Calculated properties

## amorphous InGaZnO4 (cooled at 270 K/ps), O atom (bonded to 1 In and 2 Ga; 2.85 Å from the defect) at interstitial H (charge -1; as a hydroxyl; nearest metals Ga at 2.5 Å, Ga at 2.6 Å, Zn at 2.6 Å, Ga at 2.8 Å and Zn at 2.9 Å)
LAK on r2SCAN geometries results
remark: such values missed their lab check; a learned potential made the glass; it may ionize in a larger cell; metals trap two of the electrons, and in HSE06 such forms are almost never as stable as charge +1
quadrupole coupling C_Q of ¹⁷O: 4.32 MHz